First-principles data

According to GGA-PBEsol, GaAlB2P4 in Amm2 (-3% biaxial strain in the (001) plane) has a softest optical mode frequency at q = 0 (negative if unstable) of 91.58 cm-1.
According to r²SCAN, Ba2IrO4 in I4/mmm (+0.5% biaxial strain in the (110) plane) has a softest optical mode frequency at q = 0 (negative if unstable) of 93.35 cm-1.
According to HSE, Ta₅Zn in P-62m (remark: without LO-TO splitting) has a maximum zone-center phonon frequency (no LO-TO splitting) of 186 cm-1.
According to HSE03, LaLi₄In in Cmmm has a softest optical mode frequency at q = 0 (negative if unstable) of 54.09 cm-1.